Simulation summary

transition-state theory on HSE06-D3(BJ)//r2SCAN+rVV10 gives bis(ethylcyclopentadienyl)ruthenium adsorbed on a full inhibitor layer of butyl(dimethylamino)dimethylsilane (bound by SiMe2(nBu)(NMe2) + H* → SiC6H15* + C2H7N; 2.1 per nm²) on amorphous SiO2 surface bearing 4.1 OH groups per nm² (1.45 nm² cell) (remark: not checked against measurements; one patch of a glass that a learned potential made; the slab has a lower form; with estimated vibrations) an Arrhenius activation energy E_a,des for desorption of the intact molecule, T = 250 °C of 0.66 eV, a 150 °C rate constant for desorption as the intact molecule, as log10(k/s⁻¹) of 10.3, a 250 °C rate constant for desorption as the intact molecule, as log10(k/s⁻¹) of 11.8 and a 350 °C rate constant for desorption as the intact molecule, as log10(k/s⁻¹) of 12.9.